Simulation summary

CsThSnP3 (Cmcm)
functional: r2SCAN
ΔHf: -0.79 eV atom⁻¹

BaMg16Zn15Te32 (C2)
functional: HSEsol
ΔHf: -0.80 eV atom⁻¹

Hf4PdCu (P4/mmm)
functional: r2SCAN+rVV10
ΔHf: -0.34 eV atom⁻¹

Ca3Be2As2S2 (R-3m)
functional: r2SCAN+rVV10
ΔHf: -1.52 eV atom⁻¹

Sn4TeSe3 (P2_13)
functional: r2SCAN+rVV10
ΔHf: -0.40 eV atom⁻¹

Zn2InGaAl2Sn2N8 (Pc)
functional: r2SCAN+rVV10
ΔHf: -0.58 eV atom⁻¹

Ti13Se8S18 (P-3m1)
functional: r2SCAN+rVV10
ΔHf: -1.45 eV atom⁻¹

CuTe2O4Br (Pca2_1)
functional: r2SCAN+rVV10
ΔHf: -0.90 eV atom⁻¹

CaZnHf2O6 (R-3)
functional: r2SCAN
ΔHf: -3.21 eV atom⁻¹

TiNbV2O9I (P4/n)
functional: r2SCAN+rVV10
ΔHf: -2.60 eV atom⁻¹

PbGe6O14 (C2/m)
functional: r2SCAN+rVV10
ΔHf: -1.75 eV atom⁻¹

TaNi4Be (I4/mmm)
functional: r2SCAN
ΔHf: -0.37 eV atom⁻¹